{"compound": "(010) Ag2Cr2SiS6 surface", "space_group": "#12", "system": "5.1 Å slab", "method": "DFT (PBEsol)", "remark": "not the ground state", "calculated band gap [eV]": 0.00}
{"compound": "CsScS2", "space_group": "#160", "method": "hybrid DFT (HSE06)", "calculated band gap [eV]": 2.76}
{"compound": "Sr2In3Bi2", "space_group": "C2/m", "system": "(100) surface, 11.2 Å film", "method": "hybrid DFT (HSE06)", "calculated band gap [eV]": 0.00}
{"compound": "Fe7Ni3", "space_group": "#12", "method": "hybrid DFT (HSE06)", "calculated band gap [eV]": 0.00}
{"compound": "InAl4BP6", "space_group": "#8", "method": "HSEsol", "calculated band gap [eV]": 1.48}
{"compound": "HfPt2", "system": "(101) film, about 13 Å thick ({301} on the underlying tetragonal axes), with Ni for the outermost Pt", "method": "DFT (r2SCAN)", "calculated band gap [eV]": 0.00}
{"compound": "(100) Ca2MgPd2 surface", "space_group": "#71", "system": "10.8 Å slab", "method": "r2SCAN+rVV10", "calculated band gap [eV]": 0.00}
{"compound": "InGa2Al3P6", "space_group": "#146", "method": "hybrid DFT (HSE06)", "calculated band gap [eV]": 2.29}
{"compound": "UIr3", "space_group": "Pm-3m", "system": "(111) surface, 4.6 Å film", "method": "HSEsol", "calculated band gap [eV]": 0.00, "experiment": "bulk UIr3 (AuCu3 type, Pm-3m): band gap = 0 eV (a metal, no gap)"}
{"compound": "MgLaPd2", "space_group": "#166", "method": "DFT (r2SCAN)", "calculated band gap [eV]": 0.00}
{"compound": "(0001) YF3 surface", "space_group": "#165", "system": "3.5 Å slab", "method": "hybrid DFT (HSE06)", "calculated band gap [eV]": 8.36}
{"compound": "(010) Ca2NiCuSn4 surface", "space_group": "#38", "system": "10.9 Å slab", "method": "BEEF-vdW", "calculated band gap [eV]": 0.00}